AuN2Re in P63/mmc, #194 by r2SCAN → volume per atom 11.7 Å^3/atom
CsScSeS in R3m by the study of doping limits (r²SCAN+rVV10, against HSE06's band edges) → p-type doping limit above the VBM -0.14 eV, n-type dopability limit below the conduction-band minimum (CBM) -0.05 eV, larger of the doping-limit offsets E_C − E_lim(n) and E_lim(p) − E_V -0.05 eV